We ran DFT (r2SCAN) on Pt_{Si} in hexagonal yttrium disilicide (1/16 substitution) and found that its length of lattice vector a is 4.067 angstrom, its c-axis lattice parameter is 3.995 angstrom and its mean distance between the dopant and its 3 nearest neighbours is 2.344 angstrom.

We ran optB88-vdW on Pt substituting for Ni in Sc3NiZn2 in C2/m (1 in 4) and found that its average DOS within approximately ±0.4 eV of the Fermi level is 0.754 states/eV per atom.

When a film with its surfaces parallel to the (11-20) planes of Bi2AuAs (approximately 10 Å thick, indexed in the ordered unit cell, with Ag on the outermost Au sites) is calculated with DFT (PBEsol), the average DOS within approximately ±0.2 eV of the Fermi level is 0.437 states/eV per atom.

We ran PBEsol+SOC on the (11-20) CoW surface in R-3m (5.4 Å thick) and found that its net magnetization is 0.36 μ_B/atom.

We ran DFT (r2SCAN) on Ta2AuAl in I4/mmm and found that its mean atomic volume is 16.8 Å³ per atom.

When Si_{Al} (site 2 of 4) in Al8NbHf3 in Cm (1/24 substitution) is calculated with DFT (r2SCAN), the average DOS within approximately ±0.4 eV of the Fermi level is 0.417 states/eV per atom.

We ran DFT (PBEsol) on the (001) Ni8Sb surface in I4/mmm (7.2 Å thick) and found that its work function φ is 4.92 eV.

We ran DFT (r2SCAN) on the (001) Ru2Ta surface in I4_1/amd (12.0 Å thick) and found that its work function φ is 4.88 eV.

When the (10-11) Zn3Ni2Ti2 surface in R-3m (10.7 Å thick) is calculated with vdW-DF2, the average DOS within approximately ±0.2 eV of the Fermi level is 0.694 states/eV per atom.

When Ta2NbMo3Co15Pt3 in P1 is calculated with DFT (r2SCAN), the average DOS within approximately ±0.4 eV of the Fermi level is 0.640 states/eV per atom, the spin polarisation near the Fermi level is -11.33 % and the highest spin magnetic moment among all atomic sites is 1.186 μB.

We ran hybrid DFT (HSE06) on the (110) surface of Ta2NbWC4 in P4mm (6.6 Å film) (remark: doubtful: it includes the strain energy of another functional's geometry) and found that its surface energy σ is 1.58 J/m².

We ran PBEsol+U on SrV2O6 in C2/c and found that its calculated lowest direct band-gap energy E_dir is 3.378 eV.